Simulation summary

L12 TiPt3 in No. 221 was studied in PBEsol, where its lattice parameter a equals 3.899 Å. In experiments on it, a = 3.916 Å (L1_2). Within HSE06 ΔSCF, an O atom (bonded to 2 Si at 1.70 to 1.74 Å and 1 Hf at 2.27 Å; 3.7 Å from the defect's centre; 0.1 Å into the amorphous HfO2 from the interface) at an O vacancy (charge +2; 3.1 Å into the amorphous SiO2 from the interface) in a stack of a-HfO2 on a-SiO2 (remark: atoms' shifts narrowly missed their lab check; one small model of the interface; includes a wider rearrangement of the stack) is found to have a ΔE_B(O 1s) referenced to the average line position inside the a-HfO2 layer without the defect of 2.66 eV. gas-phase cleavage of the parent ion InH(OH2)⁺ into the fragment ion In(OH2)⁺ and atomic H was studied in ωB97M-V//ωB97X-D3(BJ) (remark: not checked against measurements), where its dissociation energy D_0 equals 0.44 eV. gaseous CoI3⁺ (quartet, rearranged, cation of: cobalt triiodide) was studied in ωB97X-D3(BJ), where its minimum Co-I distance equals 2.344 Å. HfCl4 on the bare CoSi2(111) surface, terminated by a complete Si-Co-Si trilayer (undissociated, 0.91 molecules/nm²) was studied in vdW-DF2 (remark: at best metastable, as a reacted form is lower in r2SCAN+rVV10), where its d_min(Hf_ads-Co_surf) equals 2.78 Å. Within HSE06, LaRh2P2 in No. 129 (r²SCAN geometry) is found to have a ⟨v_F⟩ of 5.45 ×10⁵ m/s. The reaction SiH4 → SiH3* + H* on dried amorphous SiO2, with strained, exposed Si and 1.4 free OH per nm² (1.45 nm² cell) was studied in rev-vdW-DF2//r²SCAN+rVV10 (remark: not checked against measurements; one patch of a glass that a learned potential made; the slab has a lower form), where its adsorbed-product state energy with respect to the isolated reactants equals -1.37 eV. Within ωB97M-V//ωB97X-D3(BJ), the dissociation of AlHFCl⁻ into AlHCl⁻ and F in the gas phase (remark: not checked against measurements) is found to have a dissociation energy D_0 of 5.72 eV. Within scalar-relativistic r²SCAN, an isolated pair of neutral Ni and Ga atoms (lowest electronic state found, spin-unrestricted) is found to have a total spin squared ⟨S²⟩ at an interatomic distance of 0.25 Å of 0.78, a total spin squared ⟨S²⟩ at an interatomic distance of 0.3 Å of 3.75, a total spin squared ⟨S²⟩ at an interatomic distance of 0.35 Å of 0.75, a total spin squared ⟨S²⟩ at an interatomic distance of 0.4 Å of 0.76, a total spin squared ⟨S²⟩ at an interatomic distance of 0.45 Å of 0.76 and a total spin squared ⟨S²⟩ at an interatomic distance of 0.5 Å of 0.76. Within r2SCAN, the asymmetric 61.9° grain boundary (1 -5 5)/(-7 -1 1) (Σ17) in fcc Ag is found to have a largest interstitial void radius (void center to nearest nucleus) of 2.40 Å. F_i in an m-HfO2(010) stack between TiN(001) electrodes with 3.7 O/nm² in excess (2.6 Å from the outermost electrode layer at interface 1, areal density 9.4×10¹³ cm⁻²) was studied in PBEsol (remark: one site in one model), where its Bader electrons gained by the electrode from the defect equals -0.36 and its Bader effective charge of the F atom (negative = electrons gained) equals -0.74 e. Within HSE06 (partly with r²SCAN force constants) + T-matrix and Boltzmann transport, Cu on Si's site in diamond cubic Si in Fd-3m (charge -1, no free-carrier scattering, 1e20 defects/cm³, 300 K, relaxation-time approximation) (remark: the same calculation in r2SCAN missed its lab check on dopants that give free carriers; rough, as its electronic state depends on the k-points; the force constants are rough) is found to have a ν at 50% cumulative κ_L of 1.2 THz and a MFP below which phonons contribute 50% of the lattice thermal conductivity of 680 nm.